First-principles data

crystal	symmetry	case	method	remark	result
Si2Ti	No. 63	vacancy-assisted Mg migration, Si-site substitution plus Si vacancy, a < c < b cell convention, element-rich limits at the elemental phases or spontaneous vacancy onset, ignoring other compounds	PBEsol on r2SCAN geometries	the same calculation in r2SCAN missed its lab check; diffusion in real samples may be far faster	diffusion activation energy at the equilibrium vacancy concentration under Ti-rich conditions 0.71 eV; diffusion activation energy at the equilibrium vacancy concentration under Si-rich conditions 1.72 eV
CMo2	No. 60	vacancy-assisted In migration, Mo-site substitution plus Mo vacancy, a < c < b cell convention, element-rich limits at the elemental phases or spontaneous vacancy onset, ignoring other compounds	PBEsol on r2SCAN geometries	the same calculation in r2SCAN missed its lab check; diffusion in real samples may be far faster	diffusion activation energy at the equilibrium vacancy concentration under Mo-rich conditions 5.50 eV; diffusion activation energy at the equilibrium vacancy concentration under C-rich conditions 5.20 eV
Ti2AlC	P63/mmc	In migration by the vacancy mechanism, on Al's site, paired with a vacancy of Al	optB86b-vdW on r2SCAN geometries	the same calculation in r2SCAN missed its lab check; diffusion in real samples may be far faster	Ea for diffusion, equilibrium cv, vs. bulk Al 3.70 eV
CTa2	No. 164	vacancy-assisted Bi migration, at a Ta lattice site with a paired Ta vacancy, rich limits bounded by the pure elements or by spontaneously forming vacancies, no competing compounds included	RPBE on r2SCAN geometries	the same calculation in r2SCAN missed its lab check; diffusion in real samples may be far faster	diffusion activation energy at the equilibrium vacancy concentration under Ta-rich conditions 7.81 eV; diffusion activation energy at the equilibrium vacancy concentration under C-rich conditions 6.82 eV
Al2Pt	No. 225	vacancy-assisted Ni migration, at an Al lattice site with a paired Al vacancy, rich limits bounded by the pure elements or by spontaneously forming vacancies, no competing compounds included	DFT-r2SCAN	this method missed its lab check; diffusion in real samples may be far faster	diffusion activation energy at the equilibrium vacancy concentration under Pt-rich conditions 1.96 eV; diffusion activation energy at the equilibrium vacancy concentration under Al-rich conditions 3.41 eV
Mo3Si	No. 223	vacancy-assisted Ru migration, at a Mo lattice site with a paired Mo vacancy, rich limits bounded by the pure elements or by spontaneously forming vacancies, no competing compounds included	RPBE on r2SCAN geometries	the same calculation in r2SCAN missed its lab check; an upper bound; diffusion in real samples may be far faster	diffusion activation energy at the equilibrium vacancy concentration under Mo-rich conditions 4.38 eV; diffusion activation energy at the equilibrium vacancy concentration under Si-rich conditions 3.97 eV
RhSi	Pnma	Zr migration by the vacancy mechanism, on Rh's site, paired with a vacancy of Rh, axes b < a < c, rich limits set by the pure elements or spontaneous vacancies, ignoring other compounds	optB86b-vdW on r2SCAN geometries	the same calculation in r2SCAN missed its lab check; may not be converged with the cell's size; an upper bound; diffusion in real samples may be far faster	diffusion activation energy at the equilibrium vacancy concentration under Rh-rich conditions 4.91 eV; diffusion activation energy at the equilibrium vacancy concentration under Si-rich conditions 3.34 eV
NTa	No. 187	vacancy-assisted Bi migration, at a Ta lattice site with a paired Ta vacancy, rich limits bounded by the pure elements or by spontaneously forming vacancies, no competing compounds included	RPBE on r2SCAN geometries	the same calculation in r2SCAN missed its lab check; a structure wasn't relaxed in its final electronic state; diffusion in real samples may be far faster	diffusion activation energy at the equilibrium vacancy concentration under Ta-rich conditions 5.86 eV; diffusion activation energy at the equilibrium vacancy concentration under N-rich conditions 3.97 eV
WC	P-6m2	K migration by the vacancy mechanism, on W's site, paired with a vacancy of W, rich limits set by the pure elements or spontaneous vacancies, ignoring other compounds	PBEsol on r2SCAN geometries	the same calculation in r2SCAN missed its lab check; may not be converged with the cell's size; diffusion in real samples may be far faster	diffusion activation energy at the equilibrium vacancy concentration under W-rich conditions 8.78 eV; diffusion activation energy at the equilibrium vacancy concentration under C-rich conditions 8.29 eV
AlCTa2	No. 194	vacancy-assisted Ti migration, starting from Ti_Al + V_Al, lowest-energy pair with Ti moved to the Ta site	RPBE on r2SCAN geometries	the same calculation in r2SCAN missed its lab check; diffusion in real samples may be far faster	Ea for diffusion, equilibrium cv, vs. bulk Al 3.86 eV
Al2Au	No. 225	vacancy-assisted Bi migration, at an Al lattice site with a paired Al vacancy, rich limits bounded by the pure elements or by spontaneously forming vacancies, no competing compounds included	optB86b-vdW on r2SCAN geometries	the same calculation in r2SCAN missed its lab check; an upper bound; diffusion in real samples may be far faster	diffusion activation energy at the equilibrium vacancy concentration under Au-rich conditions 1.37 eV; diffusion activation energy at the equilibrium vacancy concentration under Al-rich conditions 2.03 eV
CTi	No. 225	vacancy-assisted Bi migration, at a Ti lattice site with a paired Ti vacancy, rich limits bounded by the pure elements or by spontaneously forming vacancies, no competing compounds included	optB86b-vdW on r2SCAN geometries	the same calculation in r2SCAN missed its lab check; a lower path may be missing; diffusion in real samples may be far faster	diffusion activation energy at the equilibrium vacancy concentration under Ti-rich conditions 7.51 eV; diffusion activation energy at the equilibrium vacancy concentration under C-rich conditions 6.64 eV